Simulation summary

r²SCANh, of the electrons alone, at long wavelengths run on hexagonal BaPbTi2O6 [P63mc] finished: refractive index = 2.333, birefringence = 0.110
phonons alone in r²SCAN, at 300 K run on tetragonal V3B4 [P-4m2] finished: mean free path of electrons at 300 K in r2SCAN = 12.8 nm
r2SCAN run on rhombohedral Al5BO5 [R3] finished: net moment = 0.00 μB per atom
HSE06 run on orthorhombic La4BiHO3Te [Pmm2] finished: net moment = 0.00 μB per atom
r2SCAN run on orthorhombic MnIrSn [Cmcm] finished: computed band gap = 0.00 eV
r²SCAN+U run on monoclinic Lu2MoO6 [C2/c] finished: share of the heat-carrying phonons' scattering that is by four-phonon collisions at 300 K by the Boltzmann equation in r2SCAN+U = 5.2 %
HSE06, on the structure from r²SCAN+rVV10 run on tetragonal CaSnTe2 [P4/mmm] finished: electronic permittivity in HSE06 = 20.05
r2SCAN run on tetragonal ScHf4C5 [I4/m] finished: net moment = 0.00 μB per atom
r²SCAN+rVV10 run on trigonal Ag3Sc7O12 [P-31m] finished: energy of formation = -3.07 eV per atom
r2SCAN run on tetragonal ScTiGaAl5 [P4/mmm] finished: net moment = 0.00 μB per atom
r2SCAN run on tetragonal Ti4N4F [I4/mmm] finished: density = 4.89 g/cm³, energy above competing phases = 4 meV/atom, cohesive energy = 6.46 eV/atom, states at Fermi level = 0.30 per eV per atom
r2SCAN run on Fe3Sn [Pm-3m] finished: density = 8.49 g/cm³, energy above competing phases = 92 meV/atom, cohesive energy = 4.22 eV/atom, states at Fermi level = 0.39 per eV per atom